Computed values

When trigonal Pd₃P₂S₈(0001) with a hexagonal Al₅C₃N(0001) overlayer is calculated with r2SCAN+rVV10, the work of separation is 0.12 J/m², the shortest distance across is 2.75 Å and the interface dipole is -0.35 eV.
When ZrO₂(1̄11) (baddeleyite structure) with a Pd(111) overlayer is calculated with r2SCAN+rVV10 (remark: this method failed a lab check: a work of adhesion's change between two substrates), the work of separation is 1.32 J/m², the work of adhesion (at most twice the metal's surface energy) is 1.32 J/m² and the contact angle is 108 degrees.
When Pt(111) on Ti-ended Ti2AlN(0001) (211 MAX structure) is calculated with r2SCAN+rVV10 (remark: this method failed its lab check), the work of separation is 6.32 J/m² and the contact angle is 0 degrees.
When trigonal Ti₂O(0001) with a hexagonal NbSe₂(0001) overlayer is calculated with r2SCAN+rVV10, the work of separation is 3.03 J/m², the shortest distance across is 2.46 Å and the contact potential is 1.02 eV.
When tetragonal AgYTe₂(100) with a cubic Co₂MnSi(110) overlayer is calculated with r2SCAN+rVV10 (remark: this method failed a lab check: work of separation), the work of separation is 1.69 J/m².
We ran r2SCAN+rVV10 on tetragonal MgF₂(100) with a rhombohedral LiNbO₃(112̄0) overlayer and found that its work of separation is 2.03 J/m², its shortest distance across is 1.84 Å and its interface dipole is -0.46 eV.
When orthorhombic Ca₂Ge(001) with a cubic MgSe(100) overlayer is calculated with r2SCAN+rVV10, the work of separation is 0.78 J/m², the shortest distance across is 2.63 Å and the interface dipole is 0.65 eV.
We ran r2SCAN+rVV10 on monoclinic MgGeO₃(110) with a tetragonal ZrSiSe(001) overlayer (remark: this method failed a lab check: work of separation) and found that its work of separation is 0.37 J/m².